Computed values

trigonal Ga₃PAs₂ (space group No. 156), (0001) in-plane biaxial strain of +1.5%, no out-of-plane cell relaxation by SevenNet-0 (machine-learned potential) (remark: without LO-TO splitting) → highest Γ-point phonon frequency 333 cm^-1